First-principles data

Within r2SCAN on HSE06 geometries, substitutional gold neighboring substitutional carbon (Au_Si–C_Si) in Si (charge 0, spin 1/2, about Cs symmetry, nucleus: Au with 1 C at 2.23 Å and 3 Si at 2.47 to 2.52 Å, part of the defect, 2.52 Å from the atom with the most spin) (remark: transition-metal guests' couplings missed their lab check; the orbital term is left out, and may be large) is found to have an isotropic part of the ¹⁹⁷Au hyperfine tensor of -47.4 MHz and a ¹⁹⁷Au hyperfine anisotropy parameter (A_∥ − a_iso)/2 of 15.6 MHz.

A gold interstitial defect (Au_i) in baddeleyite-type HfO2 (charge 0, spin 1/2, about C1 symmetry, nucleus: Au with 3 O at 2.17 to 2.35 Å and 4 Hf at 2.59 to 2.81 Å, part of the defect and with the most spin) was studied in r2SCAN on HSE06 geometries (remark: transition-metal guests' couplings missed their lab check; this charge is never the stable one), where its isotropic part of the ¹⁹⁷Au hyperfine tensor equals 1648 MHz and its ¹⁹⁷Au hyperfine anisotropy parameter (A_∥ − a_iso)/2 equals 3.62 MHz.